Computed values

Ta4SiC2 in Cmcm
functional: r2SCAN+SOC
density of states within about 0.4 eV of the Fermi level: 0.342 states/eV per atom

Ag3Cu2 in I4/mmm, #139, Ni replacing Cu (Ni_{Cu}), 1 out of 10
functional: r2SCAN meta-GGA
density of states within about 0.4 eV of the Fermi level: 0.294 states/eV per atom

Ti2Ir3Pt3 in Pmmm, neutral Ti vacancy, 32-atom cell
functional: DFT (PBEsol)
density of states within about 0.4 eV of the Fermi level: 0.566 states/eV per atom

V12CuGe3 in Pmmm, #47, neutral vanadium vacancy (Vac_{V}) (site 1 of 5), calculated in a cell of 32 atoms
functional: DFT (PBEsol)
density of states within about 0.4 eV of the Fermi level: 1.162 states/eV per atom

Sr3Ag9In2 in C2/m, #12, Ca replacing Sr (Ca_{Sr}) (18-fold site), 1 out of 6
functional: HSE06 hybrid DFT
density of states within about 0.4 eV of the Fermi level: 0.364 states/eV per atom

Co2PtCu5 in Cmmm, neutral C interstitial, 32-atom cell
functional: r2SCAN meta-GGA
density of states within about 0.4 eV of the Fermi level: 0.479 states/eV per atom
spin polarisation near the Fermi level: -38.60 %
net spin moment of the cell: 13.99 μB
largest spin moment on one atom: 1.950 μB

Ca2MgCu4Ga3 in C222, #21, Li replacing Cu (Li_{Cu}) (site 2 of 3), 1 out of 12
functional: DFT (PBEsol)
density of states within about 0.4 eV of the Fermi level: 0.473 states/eV per atom

Pd2B in Pnnm, #58
functional: mBEEF
density of states within about 0.4 eV of the Fermi level: 0.248 states/eV per atom